Formula; Symmetry; System; Method; Remark; Result
cristobalite-like germanium(IV) selenide; I-42d; O(Se) defect; r²SCAN+rVV10 with HSE06 band edges; "a further charge may be stable; the carriers may be the host's own"; lowest stable charge state q -2 e
the gas-phase dissociative electron attachment e⁻ + InF2Cl → InF2 + Cl⁻; -; -; CCSD(T)//ωB97X-D3(BJ); not checked against measurements; 0 K thermochemical limit for the reaction 0.10 eV
dissociative ionization of gaseous MoH2Cl3 into MoHCl3 + H⁺ + 2 e⁻ by electron impact; -; -; CCSD(T)//ωB97X-D3(BJ); not checked against measurements; 0 K thermochemical limit for the reaction 15.52 eV
β-Si3N4(0001) with mixed OH/NH termination (6.0 and 6.0 groups per nm², respectively); -; "reaction O-H* + Ru(tmm)(CO)3 → O-Ru(CO)3(tmm·H)* (Ru(tmm)(CO)3 = tricarbonyl(trimethylenemethane)ruthenium) at a full inhibitor layer of bis(dimethylamino)dimethylsilane (bound by SiMe2(NMe2)2 + H* → SiC4H12N* + C2H7N; 2.0 per nm²), less one molecule per cell,, lateral cell area 1.50 nm², under 10 Pa of gas"; transition-state theory on optB88-vdW//r²SCAN+rVV10; "not checked against measurements; the product can fall back, so it assumes a further step that takes 1 s; the slab has a lower form; with estimated vibrations"; "log10 of the site-normalized net reaction rate in s⁻¹ at 150 °C, with competing channels neglected -7.2; log10 of the site-normalized net reaction rate in s⁻¹ at 250 °C, with competing channels neglected -8.4; log10 of the site-normalized net reaction rate in s⁻¹ at 350 °C, with competing channels neglected -9.3"
B-niobia; C2/c; Ge(Nb) defect, chemical potentials referenced to the elemental phases; r²SCAN with HSE06 band edges; not checked against measurements; "defect formation energy E^f for a mid-gap Fermi level 5.61 eV; stable charge state q at midgap E_F -1 e"
NbAl3 (niobium trialuminide); I4/mmm; one H atom captured by the Al monovacancy, most favorable of the nonequivalent Al sites, H surrounded by 2 Nb and 2 Al, counting the cost of creating the vacancy, chemical potentials of H from gaseous H2 and of Al from its elemental phase; PBEsol on rescaled r²SCAN geometries; "not checked against measurements; it has a very soft mode at the vacancy, so its vibrations are rough"; solution energy including r2SCAN zero-point energy 1.79 eV
S-doped Al(111) (one substitutional dopant, site 4.7 Å below the surface); -; -; BEEF-vdW on rescaled rev-vdW-DF2 geometries; the same calculation in rev-vdW-DF2 missed its lab check on pure metals; energy to replace one aluminum atom with sulfur, using gaseous H2S minus H2 as the source and solid aluminum as the sink 0.60 eV
an O vacancy near the interface of amorphous ZrO2 on amorphous Al2O3; -; 0.1 Å into the amorphous Al2O3 from interface 1, at a site bonded to 1 Al + 2 Zr; HSE06; one site in one model; "total spin moment in charge state 0 0.00 μ_B; shortest Al-Zr distance across the vacancy in charge state 0 3.15 angstrom"